Calculated properties

ilmenite NiTiO3 [R-3], Mn substituting for Ti, 25% Mn / vdW-DF-cx (remark: not the ground state) / total spin magnetic moment of the cell 11 μ_B / highest spin magnetic moment among all atomic sites 2.756 μ_B
tetragonal Li₂CdSiS₄ [I4̄, tetragonal], vanadium replacing Si, 1 of 4 replaced / MVS / total spin magnetic moment of the cell 1.001 μ_B / highest spin magnetic moment among all atomic sites 0.937 μ_B
monoclinic Cs₂NiP₂S₆ [P2₁/c, monoclinic], neutral vacant P site (Va_P), 44-atom supercell / GGA-PBEsol (remark: doubtful: two programs disagree under PBEsol) / total spin magnetic moment of the cell 3 μ_B
monoclinic InGa₅P₂As₄ [Cm, monoclinic], neutral Ga antisite on the As site (Ga_As) (site 2 of 4), 36-atom supercell / GGA-PBEsol (remark: doubtful) / total spin magnetic moment of the cell 0.248 μ_B / highest spin magnetic moment among all atomic sites 0.029 μ_B
α-cristobalite SiO2 [P41212], Au substituting for Si, 25% Au / TASK / total spin magnetic moment of the cell 0.999 μ_B / highest spin magnetic moment among all atomic sites 0.214 μ_B
monoclinic HfZr₂VTe₈ [P2/m, monoclinic], neutral vacant Te site (Va_Te) (site 1 of 4), 24-atom supercell / HSE06+D3(BJ) / total spin magnetic moment of the cell 4.56 μ_B / highest spin magnetic moment among all atomic sites 2.370 μ_B
cubic TaRuFeAl [F4̄3m, cubic], neutral Al antisite on the Fe site (Al_Fe), 32-atom supercell / r2SCAN+rVV10 (remark: doubtful: the moment doesn't fit the electron count, so bands are partly filled on this k-mesh) / total spin magnetic moment of the cell 0.778 μ_B / highest spin magnetic moment among all atomic sites 0.368 μ_B
Rb4HCl2Br [P2/m], neutral Cl vacancy (site 1 of 2), 32-atom cell / WC / total spin magnetic moment of the cell 1 μ_B / highest spin magnetic moment among all atomic sites 0.131 μ_B